Calculated properties

| formula | system | functional | remark | result |
|---|---|---|---|---|
| clean W(110) surface | reaction [C2H3O2]* + Mo(cht)(CO)3 → [C2H3O2]Mo(cht)(CO)2* + CO (Mo(cht)(CO)3 = tricarbonyl(cycloheptatriene)molybdenum) at a full inhibitor layer of acetic acid (bound by AcOH → C2H3O2* + ½ H2; 7.4 per nm²), supercell area 1.48 nm², p_gas = 10 Pa | transition-state theory on rev-vdW-DF2//r²SCAN+rVV10 | not checked against measurements; an unconfirmed saddle; with estimated vibrations | log10 of the net turnover frequency in s⁻¹ at 150 °C, neglecting competing reactions -18.4; log10 of the net turnover frequency in s⁻¹ at 250 °C, neglecting competing reactions -15.8; log10 of the net turnover frequency in s⁻¹ at 350 °C, neglecting competing reactions -14.0 |
| a-HfO2 slab with 6.7 surface OH per nm² | reaction OH* + BuCCH → C6H9* + H2O (BuCCH = 1-hexyne), supercell area 1.19 nm², p_gas = 10 Pa | transition-state theory on r²SCAN+rVV10 | this method missed its lab check on sticking probabilities; one patch of a glass that a learned potential made | log10 of the net turnover frequency in s⁻¹ at 150 °C, neglecting competing reactions -4.3; log10 of the net turnover frequency in s⁻¹ at 250 °C, neglecting competing reactions -2.9; log10 of the net turnover frequency in s⁻¹ at 350 °C, neglecting competing reactions -2.0; log10 of the net turnover frequency in s⁻¹ at 450 °C, neglecting competing reactions -1.4 |
| a-SiO2 slab with 4.1 surface OH per nm² | reaction C2H3O2* + H* → AcOH at a full inhibitor layer of acetic acid (bound by AcOH + OH* → C2H3O2* + H2O; 3.4 per nm²), in-plane cell area 1.45 nm² | transition-state theory on ωB97M-V//r²SCAN+rVV10 | r2SCAN+rVV10 missed its lab check on layers' densities and losses; one patch of a glass that a learned potential made; the loss may only thin the layer; the slab has a lower form | log10 of the net turnover frequency in s⁻¹ at 150 °C, neglecting competing reactions -4.7; log10 of the net turnover frequency in s⁻¹ at 250 °C, neglecting competing reactions -1.3; log10 of the net turnover frequency in s⁻¹ at 350 °C, neglecting competing reactions 1.0; log10 of the net turnover frequency in s⁻¹ at 450 °C, neglecting competing reactions 2.7 |
| clean Ru(0001) surface | reaction [C8H10N]* + Ru(EtCp)2 → EtCp* + [C8H10N]Ru(EtCp)* (Ru(EtCp)2 = bis(ethylcyclopentadienyl)ruthenium) at a full inhibitor layer of N,N-dimethylaniline (bound by PhNMe2 → C8H10N* + ½ H2; 1.9 per nm²), supercell area 1.57 nm², p_gas = 10 Pa | transition-state theory on rev-vdW-DF2//r²SCAN+rVV10 | not checked against measurements; a structure isn't fully relaxed; from a constrained structure, not a true saddle; the final products' energy is unknown; with estimated vibrations | log10 of the net turnover frequency in s⁻¹ at 150 °C, neglecting competing reactions -69.5; log10 of the net turnover frequency in s⁻¹ at 250 °C, neglecting competing reactions -56.6; log10 of the net turnover frequency in s⁻¹ at 350 °C, neglecting competing reactions -47.7 |
| bare Cu(111) | reaction [C4H9S]* + HfCl4 → Cl* + [C4H9S]HfCl3 at a full inhibitor layer of butanethiol (bound by BuSH → C4H9S* + ½ H2; 6.1 per nm²), less one molecule per cell,, 1.48 nm² cell, gas at 10 Pa | transition-state theory on optB88-vdW//r²SCAN+rVV10 | not checked against measurements; from a constrained structure, not a true saddle; the products lie above the transition state; the separated products may be too high; the top may be a constrained point on the way into the layer; with estimated vibrations | log10 of the net turnover frequency in s⁻¹ at 150 °C, neglecting competing reactions -5.8; log10 of the net turnover frequency in s⁻¹ at 250 °C, neglecting competing reactions -4.8; log10 of the net turnover frequency in s⁻¹ at 350 °C, neglecting competing reactions -4.1 |
| amorphous Si3N4 with 4.3×10¹⁴ cm⁻² NH2 and 4.3×10¹⁴ cm⁻² NH | reaction [C2H3O2]* + Hf(NO3)4 → NO3* + [C2H3O2]Hf(NO3)3 at a full inhibitor layer of acetic acid (bound by AcOH + NH2* → C2H3O2* + NH3; 4.3 per nm²), less one molecule per cell,, supercell area 1.16 nm², p_gas = 10 Pa | transition-state theory on rev-vdW-DF2//r²SCAN+rVV10 | not checked against measurements; from a constrained structure, not a true saddle; its edge-sharing tetrahedra may be unusually reactive; one patch of a glass that a learned potential made; the slab has a lower form; with estimated vibrations | log10 of the net turnover frequency in s⁻¹ at 150 °C, neglecting competing reactions -15.4; log10 of the net turnover frequency in s⁻¹ at 250 °C, neglecting competing reactions -13.1; log10 of the net turnover frequency in s⁻¹ at 350 °C, neglecting competing reactions -11.5 |
| a-Al2O3 slab with 7.2 surface OH per nm² | reaction Ta(NMe2)5 → Ta(NMe2)4* + NMe2* (Ta(NMe2)5 = pentakis(dimethylamido)tantalum), supercell area 1.11 nm², p_gas = 10 Pa | transition-state theory on ωB97M-V//r²SCAN+rVV10 | r2SCAN+rVV10 missed its lab check on sticking probabilities; a higher saddle may lie on the way; a lower path may exist; crowded by its periodic images; includes a rearrangement of the surface; one patch of a glass that a learned potential made; other bonds change too; the slab has a lower form; with estimated vibrations | log10 of the net turnover frequency in s⁻¹ at 150 °C, neglecting competing reactions -20.0; log10 of the net turnover frequency in s⁻¹ at 250 °C, neglecting competing reactions -14.9; log10 of the net turnover frequency in s⁻¹ at 350 °C, neglecting competing reactions -13.0; log10 of the net turnover frequency in s⁻¹ at 450 °C, neglecting competing reactions -11.6 |
| clean TiN(100) | reaction Ru(tmm)(CO)3 → Ru(tmm)(CO)2* + CO* (Ru(tmm)(CO)3 = tricarbonyl(trimethylenemethane)ruthenium) at a full inhibitor layer of thiophene (bound by thiophene → C4H3S* + ½ H2; 3.9 per nm²), supercell area 1.78 nm², p_gas = 10 Pa | transition-state theory on rev-vdW-DF2//r²SCAN+rVV10 | not checked against measurements; from a constrained structure, not a true saddle; its electronic state is in doubt; other bonds change too; the product can fall back, so it assumes a further step that takes 1 s; the top may be a constrained point on the way into the layer; with estimated vibrations | log10 of the net turnover frequency in s⁻¹ at 150 °C, neglecting competing reactions -25.8; log10 of the net turnover frequency in s⁻¹ at 250 °C, neglecting competing reactions -23.5; log10 of the net turnover frequency in s⁻¹ at 350 °C, neglecting competing reactions -21.9 |